CoSi in #198, platinum dopant on a cobalt site / RPBE (remark: not checked against measurements) / formation energy relative to that of Pt's most stable site (extreme Co-rich limit, where a native defect costs no energy): 0.32 eV / formation energy relative to that of Pt's most stable site (extreme Si-rich limit, where a native defect costs no energy): 0.00 eV / formation energy relative to that of Pt's most stable site (chemical potentials midway between their two extremes): 0.00 eV
RuSi in #221, platinum dopant on a silicon site / r²SCAN (remark: not checked against measurements) / formation energy relative to that of Pt's most stable site (extreme Ru-rich limit, where a native defect costs no energy): 1.84 eV / formation energy relative to that of Pt's most stable site (extreme Si-rich limit, where a native defect costs no energy): 3.31 eV / formation energy relative to that of Pt's most stable site (chemical potentials midway between their two extremes): 2.57 eV